DFT results

| Formula | Symmetry | System | Theory | Remark | Result |
|---|---|---|---|---|---|
| AgCd2GaS4 | Pmn21 | S vacancy, site 4b at 0.23 0.67 0.61, in the growth that favours it most | r²SCAN with HSE06 band edges | further charges may be stable | formation energy with Fermi level in mid gap 2.03 eV |
| ordered CuAlSe1.5S0.5 | C2, no. 5 | vanadium-for-copper substitution | r²SCAN with HSE06 band edges | - | unpaired electrons (charge +2) 2; unpaired electrons (charge +1) 3; unpaired electrons (charge 0) 4 |
| AgMg2AlSe4 | I-42m, no. 121 | Li_Mg, at the chemical potential limit most favorable to the defect | r²SCAN+rVV10 with HSE06 band edges | further charges may be stable | formation energy with Fermi level in mid gap 0.20 eV |
| zinc-blende indium monophosphide | F-43m, no. 216 | N_P-Si_In complex | DFT (r2SCAN) | at or just beyond a band edge in HSE06 | transition level above valence band (+1/0) 1.10 eV |